{"formula": "hexagonal Hg2U", "sg": "P6/mmm, hexagonal", "case": "(10-11)-oriented surface, 9.8 Å slab", "xc": "r2SCAN", "remark": "doubtful: it includes the strain energy of another functional's geometry", "surface energy [J/m²]": 1.19}
{"formula": "ZrTiAs2", "sg": "P-3m1", "case": "(11-20) surface, 5.5 Å film", "xc": "r2SCAN", "surface energy [J/m²]": 1.49}
{"formula": "cubic MgRhSb", "sg": "F-43m, cubic", "case": "(110)-oriented surface, 13.1 Å slab", "xc": "HSE06", "remark": "doubtful: it includes the strain energy of another functional's geometry", "surface energy [J/m²]": 1.00}
{"formula": "monoclinic Ge4Ta3Zr2", "sg": "P21/c, monoclinic", "case": "(010)-oriented surface, 6.9 Å slab", "xc": "PBEsol", "surface energy [J/m²]": 2.38}
{"formula": "CGeV2 MAX phase", "case": "(11-20)-oriented surface, 4.5 Å slab", "xc": "r2SCAN+D3(BJ)-ATM", "surface energy [J/m²]": 2.76}
{"formula": "Zr2Co2Al", "sg": "Immm", "case": "(010) surface, 13.0 Å film", "xc": "EAM (force field)", "surface energy [J/m²]": 1.55}
{"formula": "tetragonal CuPd2V", "sg": "P4/mmm, tetragonal", "case": "(110)-oriented surface, 7.7 Å slab", "xc": "SevenNet-0 (machine-learned potential)", "surface energy [J/m²]": 1.53}
{"formula": "hexagonal AuHfIn", "sg": "P-6m2, hexagonal", "case": "(11-20)-oriented surface, 11.7 Å slab", "xc": "r2SCAN", "surface energy [J/m²]": 1.31}
{"formula": "tetragonal Co2PrSi2", "sg": "I4/mmm, tetragonal", "case": "(100)-oriented surface, 3.9 Å slab", "xc": "SevenNet-0 (machine-learned potential)", "surface energy [J/m²]": 1.50}
{"formula": "Ir3Al4", "sg": "R-3m", "case": "(0001) surface, 20.2 Å film", "xc": "LDA", "remark": "doubtful: it includes the strain energy of another functional's geometry", "surface energy [J/m²]": 1.78}
{"formula": "trigonal ordered Cd0.5Hg0.5S0.25Se0.75", "sg": "P3m1, trigonal", "case": "(11-20)-oriented surface, 8.6 Å slab", "xc": "r2SCAN", "surface energy [J/m²]": 0.24}
{"formula": "orthorhombic BaEr2NiO5", "sg": "Immm, orthorhombic", "case": "(100)-oriented surface, 5.5 Å slab", "xc": "rigid-ion Morse (force field)", "surface energy [J/m²]": 1.52}
{"formula": "BaCaLa", "sg": "P4/nmm", "case": "(100) surface, 5.9 Å film", "xc": "HSE06", "remark": "doubtful: it includes the strain energy of another functional's geometry", "surface energy [J/m²]": 0.52}
{"formula": "CaMgZn2Al", "sg": "I-4m2", "case": "(100) surface, 8.4 Å film", "xc": "LDA", "remark": "doubtful: it includes the strain energy of another functional's geometry", "surface energy [J/m²]": 1.01}
{"formula": "monoclinic Mg3Rh2Zn4", "sg": "C2/m, monoclinic", "case": "(100)-oriented surface, 8.3 Å slab", "xc": "HSE12s", "remark": "doubtful: it includes the strain energy of another functional's geometry", "surface energy [J/m²]": 1.42}
{"formula": "RuNi4Al5", "sg": "C2/m", "case": "(100) surface, 11.8 Å film", "xc": "HISS", "remark": "doubtful: it includes the strain energy of another functional's geometry", "surface energy [J/m²]": 2.06}